Calculated properties

At the HSE06+BSE level, TiMg2SiN4 (#31) (+1.5% (001) biaxial strain, out-of-plane dimension fixed) shows a binding energy of the lowest direct exciton of 0.630 eV and a refractive index at 589 nm with excitons of 2.423.
At the DFT-r2SCAN level, Bi2NiTi6 (#189) shows a density of states within about 0.2 eV of the Fermi level of 0.858 states/eV per atom, a shear modulus (Hill average) of 60.31 GPa, a Young's modulus (Hill average) of 153.9 GPa, an elastic constant C11 of 198.7 GPa, an elastic constant C12 of 89.84 GPa and an elastic constant C13 of 76.45 GPa.
According to DFT-r2SCAN, Ag3Co3Al (R3m) has a density of states within about 0.2 eV of the Fermi level of 0.588 states/eV per atom, a spin polarisation near the Fermi level of -52.01 % and a largest spin moment on one atom of 2.057 μB.
At the vdW-DF2 level, SiCl2F3I (#64) (pressurized to 0.5 GPa) shows a hole mass (harmonic mean over directions) of 1.310 m_e.
According to DFT-PBEsol, CdGd3O (R-3m) (-1% uniaxial strain along [0001]) (remark: doubtful: the average over energy may be far from the value at the Fermi level itself, and can even change the other way) has a density of states within about 0.4 eV of the Fermi level of 1.122 states/eV per atom.
According to DFT-HSE06, Bi2Te3O10 (C2/c) (-2.25% biaxial strain in the (001) plane) has a calculated smallest direct gap of 4.007 eV.
At the DFT-HSE06 level, ordered In0.2Ga0.8As (#8) shows a calculated band gap of 1.06 eV. As measured, In0.2Ga0.8As (alloy, F-43m) has a band gap of 1.13 eV (film, 300 K, direct, epitaxial single crystal on (100) GaAs, n = 1e17 to 1e18 cm-3, electroreflectance).
At the DFT-r2SCAN level, In7Cd (#225) shows a density of 7.373 g/cm³, a mean distance to the nearest neighbour of 3.316 Å, a lattice constant a of 9.380 Å and a mean distance from the Cd site to its 12 nearest neighbours of 3.316 Å.